Computed values

amorphous Ga-Zn oxide (Ga:Zn = 2:1), Ga atom (bonded to 5 O at 1.84 to 2.10 Å), defect-free, quenched sample 8
functional: HSE06 on r2SCAN geometries
remark: such values missed their lab check; a learned potential made the glass
NQCC C_Q for Ga-71: -19.2 MHz

amorphous Ga-Zn-O with Ga:Zn = 5:1, Ga atom (bonded to 4 O; 3.90 Å from the defect) at an O vacancy (charge 0; the missing O was bonded to 2 Ga and 1 Zn; nearest metals Ga at 1.6 Å, Ga at 1.6 Å, Zn at 2.3 Å, Ga at 2.9 Å and Ga at 3.2 Å)
functional: LAK on r2SCAN geometries
remark: such values missed their lab check; a learned potential made the glass
NQCC C_Q for Ga-71: -11.1 MHz